DFT-r2SCAN run on Bi2RbNaTe4 (C2) finished: mean distance from the Te site to its 5 nearest neighbours = 3.322 Å